Simulation summary

Within LDA, CaAgSeI [R-3m] is found to have a conduction-band effective mass of 0.26 m₀.
K2PdO2 [Cmc2_1] was studied in MS-B86bl (remark: doubtful), where its conduction-band effective mass equals 2.21 m₀.
Within r²SCAN, RbCN [Pmmn] is found to have a conduction-band effective mass of 1.18 m₀.
Within r²SCAN, SrBO3 [P1] (remark: doubtful: two programs disagree under PBEsol) is found to have a conduction-band effective mass of 0.88 m₀.
Within TASK, HgZn2S3 [C2] is found to have a conduction-band effective mass of 0.34 m₀.
Within HLE17, Mg3ZnSe4 [Amm2] is found to have a conduction-band effective mass of 0.26 m₀.
Within LDA, In2AlGaSe4 [P1] (remark: doubtful: it relaxed to a cell whose proportions differ from the given one's by over 8%) is found to have a conduction-band effective mass of 0.24 m₀.
Within LDA, Mn2F3I [Cm] (remark: not the ground state; doubtful) is found to have a conduction-band effective mass of 4.00 m₀.
Fr2KLuI6 [Fm-3m] was studied in r²SCAN (remark: doubtful), where its conduction-band effective mass equals 0.98 m₀.
CsNbS2 [P-6m2] was studied in MGGAC (remark: doubtful), where its conduction-band effective mass equals 0.83 m₀.
Within HSE06, Ga3B2NP4 [R3m] is found to have a conduction-band effective mass of 0.23 m₀.
Within GGA-PBEsol, Ge3CO8 [C2] is found to have a conduction-band effective mass of 0.66 m₀.